crystal, symmetry, case, lab value, method, remark, result
CdSnSiGeO7, P1, -, -, PBE+D3, doubtful, hole mass (harmonic mean over directions) 2.864 m_e
zinc-blende Sn0.5Ge0.5, -, -, -, DFT-PBE, -, density of states within about 0.4 eV of the Fermi level 0.069 states/eV per atom
(110)-oriented β-SiC surface, -, 13.9 Å film with H-terminated surfaces, "bulk SiC (β (cubic, diamond-type), F-43m): band gap 2.2 eV", HSE06@PBE, -, calculated band gap 2.62 eV
hexagonal Gd2O3, P-3m1, "yttrium at the gadolinium position, substituted fraction x = 1/12", -, DFT-PBEsol, -, lattice constant a 3.697 Å; lattice constant c 5.831 Å; mean distance from the doped site to its 7 nearest neighbours 2.365 Å; change in volume per atom -0.366 %